First-principles data

compound	symmetry	case	functional	remark	result
SiO2 film on Si3N4	-	N atom (bonded to 2 Si at 1.62 Å with an angle of 128°; 3.5 Å from the defect's centre; 3.7 Å into the amorphous Si3N4 from the interface) at an N vacancy (charge -1; 5.8 Å into the amorphous Si3N4 from the interface) in a stack	PBEsol ΔSCF on HSE06 geometries	atoms' shifts narrowly missed their lab check; one small model of the interface	nitrogen 1s binding energy minus its average over the interior of the amorphous Si3N4 lacking the defect -2.61 eV; initial-state component of the N 1s binding-energy shift, referenced to the average peak position inside the pristine a-Si3N4 -2.43 eV; screening contribution to the N 1s binding-energy shift with respect to the average inside the a-Si3N4 without the defect -0.18 eV
clean (100)-oriented TiN surface	-	N atom (bonded to N and C, and to Ti of the surface) of intact adsorbed benzotriazole, at a coverage of 0.86/nm²	PBEsol ΔSCF on r2SCAN+rVV10 geometries	not checked against measurements	core-level N 1s binding-energy shift (relative to N bonded to N and C in gaseous benzotriazole, after adding the adsorbate-free surface's work function) -2.91 eV
α-cristobalite SiO2(101) with 4.9 single silanols per nm²	-	N atom (in C6H18N3Zr; bonded to 2 C and Zr; one of 3 alike) of the adsorbed product of the step O-H* + Zr(NMe2)4 → O-Zr(NMe2)3* + HNMe2, coverage 0.61 per nm²	HSE06 ΔSCF on r2SCAN+rVV10 geometries	not checked against measurements; the product may have lower forms	N 1s BE shift vs. N bonded to 2 C and Zr in TDMAZ vapor 0.28 eV
(2×2)-O/Ru(0001) (0.25 ML, hcp hollow)	-	N atom (bonded to N) of intact adsorbed N2, at a coverage of 0.99/nm²	r2SCAN ΔSCF on r2SCAN+rVV10 geometries	not checked against measurements	N 1s core-level shift vs. N-bonded N in gaseous N2 (adsorbate-free surface work function added to the binding energy) -5.86 eV; initial-state contribution to the N 1s core-level shift relative to N bonded to N in gas-phase N2 (work function of the adsorbate-free surface added) 0.22 eV; screening contribution to the N 1s binding energy shift vs. N bonded to N in gaseous N2 (adsorbate-free surface work function added) -6.08 eV
non-crystalline Al2O3 carrying 7.2 OH per nm² of surface	-	N atom (bonded to 2 C and Al, and to Al of the surface) of intact adsorbed Al(NMe2)3, at a coverage of 0.90/nm²	r2SCAN ΔSCF on r2SCAN+rVV10 geometries	not checked against measurements; one small patch, and a learned potential made the glass; the surface is metastable, as it has a lower form; at best metastable, as a reacted form is lower; a bond of the surface opens	N 1s ΔBE vs. N bonded to 2 C and Al in the gas-phase TDMAA monomer 0.41 eV; initial-state part of the N 1s shift (relative to N bonded to 2 C and Al in gaseous Al(NMe2)3) 1.31 eV; final-state (screening) part of the N 1s shift (relative to N bonded to 2 C and Al in gaseous Al(NMe2)3) -0.90 eV
clean Si(100)-p(2×2) with buckled dimers	-	N atom (in C9H24HfN3; bonded to 2 C and Hf; one of 2 alike) of the adsorbed product of the step Hf(NEtMe)4 → Hf(NEtMe)3* + NEtMe*, at a coverage of 0.85/nm²	r2SCAN ΔSCF on r2SCAN+rVV10 geometries	not checked against measurements; the product may have lower forms	N 1s core-electron binding energy (CEBE) relative to that of N with 2 C and one Hf as bonded neighbors in the free TEMAH molecule 0.68 eV; N 1s BE shift due to initial-state effects, relative to N coordinated by 2 C and Hf in gas-phase TEMAH 2.16 eV; ΔBE_final-state(N 1s) relative to N bonded to 2 C and Hf in TEMAHf(g) -1.48 eV
hexagonal GaN	-	(As_N–H_i) defect complex, charge -1, atom: N with 4 Ga at 1.91 to 1.99 Å, 2.4 Å from the defect	r2SCAN ΔSCF	such values missed their lab check	N 1s core-electron binding energy shift (ΔCEBE) relative to the pristine lattice -0.95 eV; initial-state N 1s binding-energy shift with respect to the pristine crystal -0.90 eV; final-state term of the N 1s CLS (referenced to the defect-free bulk) -0.05 eV
pristine Mo(110)	-	N atom (bonded to 3 C, and to Mo of the surface) of intact adsorbed NMe3, at a coverage of 0.89/nm²	r2SCAN ΔSCF on r2SCAN+rVV10 geometries	not checked against measurements	core-level N 1s binding-energy shift (relative to N bonded to 3 C in gaseous NMe3, after adding the adsorbate-free surface's work function) 0.26 eV; initial-state part of the N 1s shift (relative to N bonded to 3 C in gaseous NMe3, after adding the adsorbate-free surface's work function) 2.90 eV; final-state (screening) part of the N 1s shift (relative to N bonded to 3 C in gaseous NMe3, after adding the adsorbate-free surface's work function) -2.64 eV
amorphous HfO2 with 6.7 OH per nm²	-	N atom (bonded to 2 C and Zr; accepting an H bond from O) of intact adsorbed Zr(NMe2)4, coverage 0.84 per nm²	HSE06 ΔSCF on r2SCAN+rVV10 geometries	not checked against measurements; one small patch, and a learned potential made the glass; at best metastable, as a reacted form is lower; a bond of the surface opens	N 1s BE shift vs. N bonded to 2 C and Zr in TDMAZ vapor -0.19 eV
β-Si3N4	-	N_Si defect, charge -3, atom: N with 2 Si at 1.61 Å, 1.9 Å from the defect	PBEsol ΔSCF on r2SCAN geometries	such values missed their lab check	N 1s core-level shift relative to the same site in the perfect crystal -3.94 eV; N 1s BE shift referenced to the mean over N sites in the pristine host -3.84 eV
clean (110)-oriented NiAl surface	-	N atom (bonded to 2 C and Si, and to Al of the surface) of intact adsorbed SiH3(NEt2), at a coverage of 1.08/nm²	r2SCAN ΔSCF on r2SCAN+rVV10 geometries	not checked against measurements	core-level N 1s binding-energy shift (relative to N bonded to 2 C and Si in gaseous SiH3(NEt2), after adding the adsorbate-free surface's work function) -0.09 eV; initial-state part of the N 1s shift (relative to N bonded to 2 C and Si in gaseous SiH3(NEt2), after adding the adsorbate-free surface's work function) 2.43 eV; final-state (screening) part of the N 1s shift (relative to N bonded to 2 C and Si in gaseous SiH3(NEt2), after adding the adsorbate-free surface's work function) -2.52 eV
C	Fd-3m	(B_C–N_C) defect complex, charge 0, atom: N with 3 C at 1.53 Å and 1 B at 1.60 Å, part of the defect	PBEsol ΔSCF on r2SCAN geometries	such values missed their lab check	N 1s BE shift referenced to the nitrogen-on-carbon defect with charge +1 -1.75 eV
non-crystalline InGaZnO4 carrying 6.9 OH per nm² of surface	-	N atom (bonded to 2 C and Ti, and to Ga of the surface) of intact adsorbed Ti(NMe2)4, at a coverage of 0.86/nm²	r2SCAN ΔSCF on r2SCAN+rVV10 geometries	not checked against measurements; one small patch, and a learned potential made the glass; the surface is metastable, as it has a lower form	N 1s binding energy minus that of N bonded to 2 C and Ti in gas-phase Ti(NMe2)4 0.42 eV; initial-state part of the N 1s shift (relative to N bonded to 2 C and Ti in gaseous Ti(NMe2)4) 1.25 eV; final-state (screening) part of the N 1s shift (relative to N bonded to 2 C and Ti in gaseous Ti(NMe2)4) -0.83 eV
Si3N4/Al0.25Ga0.75N (polar faces)	-	N atom (bonded to 3 Si at 1.68 to 1.82 Å; 2.8 Å from the defect's centre; 5.1 Å into the amorphous Si3N4 from the interface at the metal face (0001) of Al0.25Ga0.75N) at an N dangling bond (backed by two Si) (charge -1; 3.2 Å into the amorphous Si3N4 from the interface at the metal face (0001) of Al0.25Ga0.75N) in a stack	HSE06 ΔSCF	atoms' shifts narrowly missed their lab check; one small model of the interface; the defect has rebonded away from its first site	XPS binding-energy shift of N 1s from the same atom's defect-free value -0.31 eV
AlN(0001), with NH2 on three in four of the top Al atoms and NH3 on the rest	-	surface N atom (bonded to 4 Al; 2.5 Å below the surface's top heavy atom; one of 12 alike)	PBEsol ΔSCF on r2SCAN+rVV10 geometries	its lab check passed, but had no case like this; the slab has an unscreened polarization field; the slab's own field lowers the top's lines by roughly 0.55 eV against the substrate's	XPS chemical shift of N 1s from the substrate component -0.20 eV
Al2SiO5 on GaN(0001)	-	N atom (bonded to 4 Ga at 1.95 to 1.96 Å; 6.1 Å into the GaN from the interface at the N face (000-1) of GaN) in a stack	r2SCAN ΔSCF on HSE06 geometries	atoms' shifts narrowly missed their lab check; one small model of the interface	N 1s core-electron binding energy shift (ΔCEBE), with the GaN interior average set to zero 0.00 eV
m-HfO2(010) with TiN(001) top and bottom electrodes and 3.7 additional O atoms per nm²	-	N atom (bonded to 5 Ti at 2.02 to 2.13 Å; 2.7 Å from the defect's centre; 2.3 Å into the electrode from the electrode's outer plane) at Si on Ti's site (0.4 Å outside the electrode's outer plane) in a stack	r2SCAN ΔSCF	atoms' shifts narrowly missed their lab check; one small model of the interface	XPS binding-energy shift of N 1s from the same atom's defect-free value -0.54 eV
2H-WSe2	-	(N_Se–V_Se) defect complex, 2H polytype, at the measured lattice, charge -1, atom: N with 3 W at 1.99 to 2.05 Å, part of the defect	HSE06 ΔSCF on r2SCAN geometries	such values missed their lab check; the ground state's spin is unsure	N 1s BE shift referenced to the nitrogen-on-selenium defect with charge -1 0.13 eV
monoclinic Ga2O3	-	(C_O–N_O) defect complex, charge +1, on the O site with 3 Ga at 1.84 to 1.94 Å, atom: N with 1 C at 1.30 Å and 2 Ga at 1.93 to 2.08 Å, part of the defect	r2SCAN ΔSCF	such values missed their lab check	N 1s BE shift referenced to the nitrogen-on-oxygen defect with charge -1 2.82 eV; initial-state component of the N 1s XPS chemical shift, referenced to nitrogen substituting for oxygen in the -1 charge state 2.79 eV; final-state contribution to the N 1s core-level shift relative to N on the O site in charge state -1 0.03 eV
adsorbate-free (111) surface of CoSi2 with Si/Co/Si as its top three atomic layers	-	N atom (bonded to 2 C and Ta, and to Si of the surface) of intact adsorbed Ta(NMe2)5, at a coverage of 0.91/nm²	RPBE ΔSCF on r2SCAN+rVV10 geometries	not checked against measurements; at best metastable, as a reacted form is lower	core-level N 1s binding-energy shift (relative to N bonded to 2 C and Ta in gaseous Ta(NMe2)5, 1.45, 1.45 and 2.04 Å from its heavy neighbours, after adding the adsorbate-free surface's work function) 1.29 eV